First-principles data

a-InGaZnO₄ at a low density of 5.24 g/cm³, O atom (neighbours Zn at 1.91 Å (which has 3 O), In at 2.06 Å (4 O), In at 2.29 Å (6 O); 1.98 Å from the defect) with the most spin in its sphere at an O vacancy with one H 3.8 Å away (charge 0; as H on metal; the missing O was bonded to 1 In and 2 Zn; the metals nearest to the vacant site are Zn at 1.8 Å, In at 1.9 Å, Zn at 2.1 Å, Zn at 2.5 Å and Zn at 3.2 Å)
functional: r²SCAN
remark: a learned potential made the glass; this form is never the stable one in HSE06
local s spin magnetization inside the PAW sphere: 0.008 electrons
α minus β p-electron population in the atom's PAW sphere: 0.125 electrons